Compound & Symmetry & Functional & Calculated energy band gap [eV] \\
\hline
MoHfFeAl & P4mm & hybrid DFT (HSE06) & 0.00 \\